Computed values

Calculations on zincblende BeSe (biaxially strained by -2.4% in the (111) plane) with r²SCAN yield a theoretical electronic band gap of 2.9 eV. Measurements on unstrained BeSe (adamantine, F-43m) find a band gap of 4.3 eV (300 K). Calculations on BrCl$_{3}$Sn (space group Pmn2$_{1}$) (at 4.5 GPa) with revM11 yield a theoretical electronic band gap of 9.2 eV.